First-principles data

Task: estimate the MACE-MPA-0 (machine-learned potential) result for Gd6GeTe3Se2 (C2/m) (remark: not the ground state).
Answer: volume per atom 28.0 Å³ per atom

Q: What does r2SCAN give for Ta3NbN5 (Cm)?
A: The volume per atom is 11.2 Å³ per atom.

Task: estimate the rMS-RPBEl result for PtPd2Au (P4/mmm) (+3% (001) biaxial strain).
Answer: volume per atom 15.5 Å³ per atom

Task: estimate the SevenNet-l3i5+D3(BJ) (machine-learned potential) result for BiSb7O12 (P1).
Answer: volume per atom 15.9 Å³ per atom